Simulation summary

When CuZn2GaS4 (I-42m) is calculated with GGA-PBEsol (remark: doubtful), the static dielectric constant is 9.9.
When LiCuCl2 (R-3m) (at 6 GPa) is calculated with PW91, the volume is 15.3 Å³/atom.